Calculated properties

Rh₉Ir₂Cu [P4/mmm] by r²SCAN -> interband contribution to ε_2 at 3 eV 16, interband contribution to ε_2 at 5 eV 4.5
Y3Co2Sn7 [Cmmm] by r²SCAN -> real part ε_1 of the complex permittivity for 633 nm light 2.9, imaginary relative permittivity (2nk) at 633 nm 26
Pt3Ag7 [Amm2] by r²SCAN -> average Bader charge of Pt -0.34 e, average Bader charge of Ag 0.15 e
CdGaAlTe₄ [I-4] by r²SCAN+rVV10 -> theoretical direct band gap with SOC 1.47 eV
LaAsOSe₂ [P4/nmm] by r²SCAN+rVV10 -> m_e* in the ab plane 0.11 mₑ, c-axis electron effective mass 7.3 mₑ
Cs₂LiMoCl₆ [R-3m] by r²SCAN+U+rVV10 -> net magnetic moment μ 0.00 μB/atom
Ti₃Fe₈In [R3m] by r²SCAN -> net magnetic moment μ 1.23 μB/atom
Sc₆AgAl₂ [P4₂/mnm] by r²SCAN -> density of states at the Fermi level 0.87 per eV per atom
LaCe2PbSn6 [Cmmm] by r²SCAN -> magnitude of the Ce spin magnetic moment with spin-orbit coupling 0.97 Bohr magnetons
NaIrIO₆ [P312] by r²SCAN shifted to the HSE06 gap -> n(0) 2.39, high-frequency dielectric constant 5.72, refractive index at a wavelength of 589 nm 2.14, Δn (long-wavelength limit) 0.664, birefringence Δn at 589 nm 0.822, direct absorption onset at α = 1 μm⁻¹ 1.68 eV
Sr₂ZnGe [P2₁/m] by r²SCAN -> average Bader charge of Sr 1.31 e, average Bader charge of Zn -0.84 e, average Bader charge of Ge -1.78 e
Yb₂CoIr₃ [R-3m] by r²SCAN -> magnetization 0.28 T, degree of spin polarisation at the Fermi energy -68 %
Y2Ir5Ga4 [Fmmm] by r²SCAN -> average Bader charge of Y 1.87 e, average Bader charge of Ir -1.10 e, average Bader charge of Ga 0.44 e
C9H14O5 [P21] by r²SCAN+SOC -> spin splitting of the valence band 2 meV, spin-splitting energy ΔE (CB) 1 meV
Sr₂Rh₃IrGe₄ [P-4m2] by r²SCAN -> ω_p 4.01 eV, square root of the mean-square Fermi velocity 6.86 ×10⁵ m/s, ρ_0 × λ 21.9 ×10⁻¹⁶ Ω m², ħω_p,min 3.46 eV, Drude plasma energy (maximum over directions) 4.92 eV, ρ_0λ along the best axis 17.4 ×10⁻¹⁶ Ω m²
C₁₂H₁₄N₄NiO₆ [P-1] by r²SCAN+rVV10 -> electron band mass 1.80 mₑ